Simulation summary

Compound, Space group, Method, Remark, ΔE_mix vs. P4/mmm Ti3Mn2Fe and P4/mmm Ti3Mn2Ru [meV per atom], ν (Hill average), v_L (polycrystal) [km/s], Transverse wave speed c_T in a polycrystalline solid [km/s], Elastic-constant Debye temperature T_D [K]
Ti6Mn4FeRu, I4/mmm, r²SCAN, doubtful, 4.491, 0.160, 5.467, 3.479, 475.3